formula & system & functional & distance between the Si and C atoms of the bond being made [Å] & MBO(Si···C) for the bond being formed \\
\hline
first-order saddle point of the gas-phase ligand-exchange reaction Ir(CH₂CHCH₂)(CO)₃ + SiH₃N(CH₃)₂ -> Ir(N(CH₃)₂)(CO)₃ + SiH₃CH₂CHCH₂ & singlet reaction channel & ωB97X-D3(BJ) & 2.25 & 0.54 \\